Y at the Σ3 (112)[1-10] symmetric tilt grain boundary in bcc Mo, one solute atom per 0.73 nm² by PBEsol (remark: the same calculation in r2SCAN missed its lab check) → minimum segregation energy over all sites, relative to a substitutional site in bulk Mo (negative if bound) -0.15 eV